Calculated properties

When the (110) surface of Mo$_{5}$Pt$_{4}$ (I4/mmm, #139) (17.7 Å slab) is calculated with r2SCAN+SOC, the density of states N(E) averaged over approximately E$_{F}$ ± 0.2 eV is 0.859 states/eV per atom. When the (100) surface of Zr4PtGa (I422) (13.3 Å film) is calculated with mBEEF, the density of states N(E) averaged over approximately E$_{F}$ ± 0.2 eV is 1.119 states/eV per atom. When the (100) surface of Sc$_{2}$ZrAl$_{5}$ (I4/mmm, #139) (4.1 Å slab) is calculated with HSE06 hybrid DFT, the density of states N(E) averaged over approximately E$_{F}$ ± 0.2 eV is 0.460 states/eV per atom. When Pd3Ni (P63/mmc) is calculated with SCAN+rVV10 (remark: doubtful: the cells may be in different spin or electronic states, so their differences needn't come from the stated change), the density of states N(E) averaged over approximately E$_{F}$ ± 0.2 eV is 1.277 states/eV per atom and the spin polarisation in the vicinity of the Fermi level is -78.19 %. We ran r2SCAN meta-GGA on the (100) surface of Sc$_{2}$NiIn$_{2}$Sn$_{4}$ (Cmmm, #65) (6.3 Å slab) and found that its density of states N(E) averaged over approximately E$_{F}$ ± 0.2 eV is 0.645 states/eV per atom. We ran OFR2 on Y$_{2}$N (R$\bar{3}$m, #166) and found that its density of states N(E) averaged over approximately E$_{F}$ ± 0.2 eV is 0.707 states/eV per atom and its Fermi-surface average of v$_{F}$ is 3.234 10⁵ m/s. When the (110) surface of HgTl (Pm$\bar{3}$m, #221) (8.0 Å slab) is calculated with HSE06 hybrid DFT, the density of states N(E) averaged over approximately E$_{F}$ ± 0.2 eV is 0.468 states/eV per atom. We ran r2SCAN+SOC on the (001) surface of LaRhIn2 (Cmcm) (7.9 Å film) and found that its density of states N(E) averaged over approximately E$_{F}$ ± 0.2 eV is 0.640 states/eV per atom. We ran HSE12s on the (11$\bar{2}$0) surface of CaAu$_{2}$AgZn$_{2}$ (P$\bar{3}$m1, #164) (8.9 Å slab) (remark: doubtful) and found that its density of states N(E) averaged over approximately E$_{F}$ ± 0.2 eV is 0.374 states/eV per atom. We ran HSE06 hybrid DFT on the (10-11) surface of BaCu4P2 (R-3m) (6.9 Å film) (remark: doubtful: the cells may differ in a second way, such as a distortion that only some of them made, so their differences needn't come from the stated change) and found that its density of states N(E) averaged over approximately E$_{F}$ ± 0.2 eV is 0.195 states/eV per atom. When the (001) surface of Na$_{2}$IrO$_{4}$ (C2/m, #12) (10.4 Å slab) is calculated with vdW-DF-cx, the density of states N(E) averaged over approximately E$_{F}$ ± 0.2 eV is 0.615 states/eV per atom, the spin polarisation in the vicinity of the Fermi level is 89.28 % and the maximum local spin moment is 0.445 Bohr magnetons. We ran HSE06 hybrid DFT on the (001) surface of Mg$_{2}$Y (I4$_{1}$/amd, #141) (20.6 Å slab) and found that its density of states N(E) averaged over approximately E$_{F}$ ± 0.2 eV is 0.814 states/eV per atom. We ran HSE06 hybrid DFT on the (10$\bar{1}$0) surface of kotulskite (palladium monotelluride) (P6$_{3}$/mmc, #194) (3.6 Å slab) and found that its density of states N(E) averaged over approximately E$_{F}$ ± 0.2 eV is 0.386 states/eV per atom. When Zr4RhGa (I422) is calculated with r2SCAN+D3(BJ)+SOC, the density of states N(E) averaged over approximately E$_{F}$ ± 0.2 eV is 0.781 states/eV per atom. When the (11$\bar{2}$0) surface of La$_{3}$ZnIn$_{2}$ (P$\bar{3}$m1, #164) (8.1 Å slab) is calculated with r2SCAN meta-GGA, the density of states N(E) averaged over approximately E$_{F}$ ± 0.2 eV is 1.022 states/eV per atom. We ran BEEF-vdW on the (110) surface of Ru$_{2}$Ni$_{2}$Cu (I4/mmm, #139) (3.7 Å slab) and found that its density of states N(E) averaged over approximately E$_{F}$ ± 0.2 eV is 1.536 states/eV per atom. When the (11-20) surface of MgYAu2Zn2 (P-3m1) (6.7 Å film) is calculated with HSEsol, the density of states N(E) averaged over approximately E$_{F}$ ± 0.2 eV is 0.542 states/eV per atom. We ran DFT-LDA on Zr$_{2}$Si (dizirconium silicide) (I4/mmm, #139) and found that its density of states N(E) averaged over approximately E$_{F}$ ± 0.2 eV is 0.584 states/eV per atom. We ran DFT-LDA on the (100) surface of Ti$_{2}$NiAl (I4/mmm, #139) (4.1 Å slab) and found that its density of states N(E) averaged over approximately E$_{F}$ ± 0.2 eV is 1.080 states/eV per atom. We ran r2SCAN meta-GGA on a film with its surfaces parallel to the (010) planes of CaMg$_{5}$Sn$_{6}$ (~14 Å thick ({110} of the parent tetragonal lattice), outermost Mg replaced by Li) (remark: doubtful) and found that its density of states N(E) averaged over approximately E$_{F}$ ± 0.2 eV is 0.325 states/eV per atom. We ran DFT-LDA on the (11$\bar{2}$0) surface of V$_{4}$C$_{2}$PS (P$\bar{6}$m2, #187) (6.1 Å slab) and found that its density of states N(E) averaged over approximately E$_{F}$ ± 0.2 eV is 0.944 states/eV per atom. When the (101) surface of ZrV$_{2}$Ga$_{4}$ (I4/mmm, #139) (4.0 Å slab) is calculated with DFT (PBEsol), the density of states N(E) averaged over approximately E$_{F}$ ± 0.2 eV is 0.931 states/eV per atom. When the (100) surface of CaCu$_{2}$As$_{2}$ (P4/nmm, #129) (6.2 Å slab) is calculated with HSE06 hybrid DFT, the density of states N(E) averaged over approximately E$_{F}$ ± 0.2 eV is 0.416 states/eV per atom. When HfGaAl (P4/nmm) is calculated with DFT (PBEsol), the density of states N(E) averaged over approximately E$_{F}$ ± 0.2 eV is 0.380 states/eV per atom.